Crystal; System; Theory; Remark; Thermochemical threshold energy at 0 K [eV]
the gas-phase dissociative ionization e⁻ + GaHBr → GaH + Br⁺ + 2 e⁻; -; PBE0-D3(BJ)//ωB97X-D3(BJ); not checked against measurements; 14.23
the gas-phase dissociative electron attachment e⁻ + TiH2F → TiH2 + F⁻; -; r2SCAN-D4//ωB97X-D3(BJ); not checked against measurements; 3.09
GeCl(OH) + Cl⁻ channel of DEA to gaseous GeCl2(OH); -; r2SCAN-D4//ωB97X-D3(BJ); not checked against measurements; -1.54
gas-phase dissociative electron attachment e⁻ + Zn(OH)(dmap) → Zn(dmap) + OH⁻; dmap: 1-dimethylamino-2-propoxo; PBE0-D3(BJ)//ωB97X-D3(BJ); not checked against measurements; 2.60
gas-phase dissociative ionization e⁻ + Hdmamp → CH2NMe2 + (CH3)2COH⁺ + 2 e⁻; parent molecule: 1-dimethylamino-2-methyl-2-propanol; ωB97M-V//ωB97X-D3(BJ); -; 9.27
dissociative attachment process e + RuOI → I + RuO⁻ in the gas phase; -; ωB97M-V//ωB97X-D3(BJ); "not checked against measurements; a ground state's spin is unsure"; 1.14
the gas-phase ion-pair formation e⁻ + Ti(OEt) → Ti⁺ + OEt⁻ + e⁻; -; ωB97M-V//ωB97X-D3(BJ); "not checked against measurements; unsure, as CCSD(T) disagrees; a ground state's spin is unsure"; 8.82
gas-phase dissociative ionization e⁻ + SeMeBr → SeMe⁺ + Br + 2 e⁻; -; PBE0-D3(BJ)//ωB97X-D3(BJ); not checked against measurements; 11.04
gas-phase dissociative ionization e⁻ + MoOCl(OiPr) → MoO(OiPr) + Cl⁺ + 2 e⁻; -; B2GP-PLYP-D3(BJ)//ωB97X-D3(BJ); not checked against measurements; 17.27
electron-impact ion-pair formation from gas-phase RuH2(CO) giving RuH(CO)⁺ and H⁻; -; ωB97M-V//ωB97X-D3(BJ); not checked against measurements; 9.97
gas-phase dissociative ionization e⁻ + WCl5(SMe) → WCl5 + SMe⁺ + 2 e⁻; -; B2GP-PLYP-D3(BJ)//ωB97X-D3(BJ); not checked against measurements; 10.90
the gas-phase dissociative ionization e⁻ + TiCl3(acac) → TiCl3 + acac⁺ (rearranged) + 2 e⁻; acac: acetylacetonato; B2GP-PLYP-D3(BJ)//ωB97X-D3(BJ); not checked against measurements; 12.43
GeH3⁺ + SiCl3 + 2e⁻ fragmentation channel of gas-phase Si(GeH3)Cl3 under electron impact; -; CCSD(T)//ωB97X-D3(BJ); not checked against measurements; 11.17
gas-phase negative-ion formation process IrBr + e⁻ → Br + Ir⁻; -; B2GP-PLYP-D3(BJ)//ωB97X-D3(BJ); not checked against measurements; 1.52
gas-phase dissociative ionization e⁻ + GaCpMe → GaCp⁺ + CH3 + 2 e⁻; -; B2GP-PLYP-D3(BJ)//ωB97X-D3(BJ); not checked against measurements; 8.39
the gas-phase ion-pair formation e⁻ + SF4Br → SF3Br⁺ + F⁻ + e⁻; -; CCSD(T)//ωB97X-D3(BJ); "not checked against measurements; a species has a lower, rearranged form; the neutral has a lower form"; 7.73
gas-phase dissociative electron attachment e⁻ + Ta(SiMe3)F4 → TaF4 + SiMe3⁻; -; ωB97M-V//ωB97X-D3(BJ); not checked against measurements; 1.64
dissociative attachment process e + OsO2F → O + OsOF⁻ in the gas phase; -; r2SCAN-D4//ωB97X-D3(BJ); not checked against measurements; 3.99
gas-phase dissociative ionization e⁻ + In(O)Me → InO⁺ (as loosely held pieces) + CH3 + 2 e⁻; -; CCSD(T)//ωB97X-D3(BJ); "not checked against measurements; a large triples correction"; 11.20
gas-phase ion-pair formation e⁻ + MoF5(NHMe) → MoF5⁻ + NHMe⁺ (rearranged) + e⁻; -; ωB97M-V//ωB97X-D3(BJ); "not checked against measurements; far from the other functionals"; 4.57
gas-phase dissociative ionization e⁻ + ZnEt(NMe2) → Zn(NMe2)⁺ + C2H5 + 2 e⁻; -; B2GP-PLYP-D3(BJ)//ωB97X-D3(BJ); not checked against measurements; 10.16
the gas-phase ion-pair formation e⁻ + OsOCl → OsCl⁺ + O⁻ + e⁻; -; PBE0-D3(BJ)//ωB97X-D3(BJ); not checked against measurements; 13.03
gas-phase dissociative electron attachment e⁻ + RuCp → Ru⁻ + Cp; -; r2SCAN-D4//ωB97X-D3(BJ); "not checked against measurements; an atom's spin-orbit lowering may be too small"; 2.28
gas-phase dissociative electron attachment e⁻ + Ta(OMe)2 → Ta(OMe)⁻ + OCH3; -; PBE0-D3(BJ)//ωB97X-D3(BJ); "not checked against measurements; a ground state's spin is unsure"; 4.84